Computed values

crystal; system; method; remark; result
interstitial H near the amorphous SiO2/β-Ga2O3(-201) interface; 5.2 Å into the β-Ga2O3 from interface 1, bonded to 1 O at charge +1, bonded to 1 Ga at charge -1; TASK; "one site in one model; the H stays a proton, with its electrons on the stack's own atoms; its depth differs with its charge; the same calculation in HSE06 missed its lab check"; U_eff (q = 0) -2.18 eV
K_i close to the Si(001)–Si4O5N2 boundary; 0.3 Å into the Si from interface 2, bonded to 1 H + 2 N + 6 O at charge +1, bonded to 1 H + 2 N + 2 O + 2 Si at charge -1; r2SCAN; "one site in one model; includes a wider rearrangement of the stack; its depth differs with its charge; the same calculation in HSE06 missed its lab check"; U_eff (q = 0) -2.01 eV
interstitial O near the interface of amorphous ZrO2 on amorphous SiO2; 0.4 Å into the amorphous ZrO2 from interface 1, bonded to 1 O + 1 Zr at charge +2, bonded to 1 Si + 1 Zr at charge -2; HSE06; "one site in one model; includes a wider rearrangement of the stack; not converged with the cell's size; this method missed its lab check"; "U_eff (q = +1) 0.78 eV; U_eff (q = 0) 0.25 eV; U_eff (q = -1) -0.46 eV"
carbon interstitial (C_i) in the vicinity of the Si(001)–SiO2 interface (structural model 2); 1.3 Å from interface 1 into the Si, q = +1: bonded to 3 Si, q = -2: bonded to 3 Si; HISS; "one site in one model; includes a wider rearrangement of the stack; the defect moves or rebonds away from this site; the same calculation in HSE06 missed its lab check"; U_eff (q = 0) 1.62 eV
Ga substituting for As near the interface of Al2O3 with As-terminated GaAs(001); 6.5 Å into the GaAs from interface 2, the lower As-terminated (001) face of GaAs against Al2O3, at a site bonded to 4 Ga; HSE06; "one site in one model; not converged with the cell's size; this method missed its lab check"; "U_eff (q = 0) 0.50 eV; U_eff (q = -1) 0.34 eV"
interstitial O near the interface of SiO2 on the polar faces of Al0.25Ga0.75N; 0.4 Å into the amorphous SiO2 from interface 2, the N face, (000-1), of Al0.25Ga0.75N against SiO2, bonded to 1 N + 1 Si at charge +1, bonded to 1 Al + 1 Ga + 1 Si at charge -2; r2SCAN; "one site in one model; includes a wider rearrangement of the stack; the same calculation in HSE06 missed its lab check"; U_eff (q = 0) 2.36 eV
nitrogen-on-oxygen substitutional defect in amorphous indium-gallium-zinc oxide (In:Ga:Zn molar ratio of 2:2:1); mean of the values at the individual sites; r2SCAN; "a learned potential made the glass; not checked against measurements, and a related check on crystals missed; a single hole may be bound too weakly"; effective U of the defect 0.37 eV
an O vacancy near the interface of amorphous HfO2 on monolayer MoS2; 6.1 Å into the amorphous HfO2 from interface 2, at a site bonded to 3 Hf; HISS; "one site in one model; not converged with the cell's size; a lower structure may be missing; the same calculation in HSE06 missed its lab check"; U_eff (q = +1) -0.49 eV